Ta6NbWC4N4 in Fmm2 by HSE06 hybrid DFT (remark: doubtful: it includes the strain energy of another functional's geometry) -> formation energy referenced to the Pmm2 phases of Ta3NbC2N2 and Ta3WC2N2 -2.267 meV/atom